First-principles data

DFT (PBEsol) predicts that AsMg3Sb (space group C2/m) has an atomic volume of 23.5 A^3/atom.